Computed values

Formula & Symmetry & System & Functional & Result \\
\hline
RbSm(CO$_3$)$_2$ & #15 & (110) facet, outermost layer O, subsurface Rb & DFT-r2SCAN & surface relaxation Δz of the outer O atoms (relative to the slab center, outward positive) -0.09 angstrom \\
Hf$_3$ZnN & #63 & (130) facet, outermost layer Zn, subsurface 3 Hf & DFT-r2SCAN & surface relaxation Δz of the outer Zn atoms (relative to the slab center, outward positive) 0.02 angstrom \\
Y$_{10}$Sn$_3$Sb$_3$ & #189 & (10$\bar{1}$1) facet, outermost layer half a layer of YSn, subsurface Y & DFT-r2SCAN & surface relaxation Δz of the outer Sn atoms (relative to the slab center, outward positive) -0.01 angstrom; surface relaxation Δz of the outer Y atoms (relative to the slab center, outward positive) -0.38 angstrom \\
lithium tantalate & #62 & (001) facet, outermost layer O (out of 3 O), subsurface half a layer of Li, Ta, 3 O, 2 O (out of 3 O) and Ta & DFT-r2SCAN & surface relaxation Δz of the outer O atoms (relative to the slab center, outward positive) -0.08 angstrom \\
FeAlO(PO4) & P21/c & (100) surface, ending in Fe over O & r2SCAN+U & surface relaxation Δz of the outer Fe atoms (relative to the slab center, outward positive) -1.06 angstrom \\
Sr$_2$Sb & #139 & (001) facet, outermost layer Sr, subsurface Sb & r2SCAN+rVV10 & surface relaxation Δz of the outer Sr atoms (relative to the slab center, outward positive) -0.09 angstrom \\
BeO & P63/m & (10-11) surface, ending in BeO over BeO and BeO & DFT-r2SCAN & surface relaxation Δz of the outer Be atoms (relative to the slab center, outward positive) -0.29 angstrom; surface relaxation Δz of the outer O atoms (relative to the slab center, outward positive) -0.08 angstrom \\
A15 Nb3Ge & Pm-3n & (100) surface, ending in half a plane of Nb over Nb2Ge & DFT-r2SCAN & surface relaxation Δz of the outer Nb atoms (relative to the slab center, outward positive) -0.10 angstrom \\
BaGaAlSe4 & P4/nbm & (110) surface, ending in half a plane of Ba over Se & r2SCAN+rVV10 & surface relaxation Δz of the outer Ba atoms (relative to the slab center, outward positive) -0.49 angstrom \\
BaFeNiAs2 & I-4m2 & (001) surface, ending in half a plane of Ba over As & DFT-r2SCAN & surface relaxation Δz of the outer Ba atoms (relative to the slab center, outward positive) -0.43 angstrom \\
Mg5Pd2 & P63/mmc & (10-11) surface, ending in half a plane of Mg over Mg and 2 Pd & DFT-r2SCAN & surface relaxation Δz of the outer Mg atoms (relative to the slab center, outward positive) 0.08 angstrom \\
NiIrO$_4$ & #65 & (010) facet, outermost layer O, subsurface NiIrO$_2$ & DFT-r2SCAN & surface relaxation Δz of the outer O atoms (relative to the slab center, outward positive) 0.02 angstrom \\
Bi$_8$Se$_3$ & #166 & (10$\bar{1}$1) facet, outermost layer Bi, subsurface Bi and Se & r2SCAN+rVV10 & surface relaxation Δz of the outer Bi atoms (relative to the slab center, outward positive) 0.07 angstrom \\
La$_3$Se$_4$ & #220 & (100) facet, outermost layer half a layer of La, subsurface 2 Se & r2SCAN+rVV10 & surface relaxation Δz of the outer La atoms (relative to the slab center, outward positive) -0.29 angstrom \\
C$_{18}$H$_{10}$CuN$_4$O$_4$ & #2 & (01$\bar{1}$) facet, outermost layer H (out of CuCONH), subsurface CH, CH (out of C$_2$H), C (out of C$_2$H), N, C, CuCON (out of CuCONH) and C & r2SCAN+rVV10 & surface relaxation Δz of the outer H atoms (relative to the slab center, outward positive) -0.04 angstrom \\
Pb$_2$CdO$_2$Cl$_2$ & #12 & (20$\bar{3}$) facet, outermost layer Cl, subsurface O & r2SCAN+rVV10 & surface relaxation Δz of the outer Cl atoms (relative to the slab center, outward positive) 0.13 angstrom \\